Calculated properties

Q: What does r²SCAN give for orthorhombic Zn₃PAs [Cmme] (at 4 GPa)?
A: The lattice parameter a is 7.872 Å, the b-axis length is 8.104 Å, the cell length c is 5.678 Å, the ρ is 5.538 g/cm^3, the average nearest-neighbour interatomic distance is 2.424 Å and the shortest P–neighbor distance in the first coordination shell is 2.401 Å.